{"compound": "NbCo", "space_group": "Pnma", "system": "(010) surface, 5.9 Å film", "method": "mBEEF", "remark": "doubtful: it includes the strain energy of another functional's geometry", "E_surf [J/m2]": 2.63}
{"compound": "Hf2MnIr2NiAl2", "space_group": "P-4m2", "method": "SevenNet-0 (machine-learned potential)", "atomic volume [Å3/atom]": 15.0}
{"compound": "Sr6SiSn2", "space_group": "P-62m", "system": "(10-10) face, 22.4-Å-thick slab", "method": "r2SCAN+D3(BJ)+SOC", "remark": "doubtful: it includes the strain energy of another functional's geometry", "E_surf [J/m2]": 0.73}
{"compound": "Sr2Cu6As5", "space_group": "I4/mmm", "system": "neutral v(Cu) (4-fold site), 26 atoms per supercell, pure elements as reference", "method": "HSE06", "remark": "doubtful: it includes the strain energy of another functional's geometry", "energy of formation [eV]": 0.23}
{"compound": "Zr5Te4", "space_group": "I4/m", "system": "(1 0 1) face, 14.3-Å-thick slab", "method": "HSE06", "density of electronic states g(E) within roughly 0.2 eV on either side of the Fermi level [states/eV per atom]": 0.506}
{"compound": "BaAu3Ge", "space_group": "C2/m", "system": "As(Ge), 1/6 substitution", "method": "WC", "remark": "doubtful: it includes the strain energy of another functional's geometry", "substitution energy E_sub [eV]": 0.14}
{"compound": "magnesium metavanadate", "space_group": "C2/m", "system": "Se(V), 1/6 substitution", "method": "PBEsol", "a [angstrom]": 9.796, "lattice constant b [angstrom]": 3.468, "c [angstrom]": 7.048, "mean distance between the dopant and its 5 nearest neighbours [angstrom]": 1.880, "ΔV_atom/V_atom [%]": 0.112}
{"compound": "CsAuTe", "space_group": "Pmma", "system": "(0 0 1) face, 14.5-Å-thick slab", "method": "HSE06", "calculated electronic band gap [eV]": 1.87}
{"compound": "InSbF6", "space_group": "C2/m", "system": "Ti(In), 1/4 substitution", "method": "r²SCAN", "mean distance between the dopant and its 6 nearest neighbours [angstrom]": 1.976}
{"compound": "Co2PtNi2", "space_group": "R-3m", "system": "(10-11) face, 4.4-Å-thick slab", "method": "LDA", "remark": "doubtful: it includes the strain energy of another functional's geometry", "E_surf [J/m2]": 2.88}
{"compound": "r-boron nitride", "system": "neutral H(i), 64 atoms per supercell", "method": "rVV10", "total spin moment ms of the cell [Bohr magnetons]": 0.997, "largest on-site spin moment [Bohr magnetons]": 0.047}
{"compound": "vanadium dibromide", "space_group": "P-3m1", "system": "neutral Va(Br), 27 atoms per supercell", "method": "r2SCAN+D3(BJ)", "remark": "not the ground state", "total spin moment ms of the cell [Bohr magnetons]": 28, "largest on-site spin moment [Bohr magnetons]": 2.830}